## AsSeI (P21/m)
GGA-PBE results
ρ: 4.46 g/cm3
formation energy with respect to competing phases: -36 meV/atom
E_coh: 2.49 eV atom⁻¹